Compound; Space group; Theory; Formation energy [eV per atom]
K₃Sc₂MoO₆; C2/m; r2SCAN+U; -2.71